Computed values

r2SCAN gives Cu5Ge [C2/m] an elastic constant (C11) of 229 GPa, an elastic constant (C12) of 126 GPa, an elastic constant (C13) of 106 GPa, an elastic constant (C22) of 191 GPa, an elastic constant (C23) of 134 GPa and an elastic constant (C33) of 210 GPa.
r2SCAN predicts that Sc6NiSi2 [P-62m] has an interband ε2 (3 eV) of 12 and an interband ε2 (5 eV) of 7.2.
r2SCAN predicts that ZrIrPdAl [F-43m] has an interband ε2 (0.5 eV) of 52, an interband ε2 (0.75 eV) of 54, an interband ε2 (1 eV) of 34, an interband ε2 (1.25 eV) of 13, an interband ε2 (1.5 eV) of 13 and an interband ε2 (2 eV) of 10.
r2SCAN gives Ca3ZrNb2N6 [C2/m] a wavelength (dip in reflectance) of 720 nm and a reflectance (dip in reflectance) of 8 %.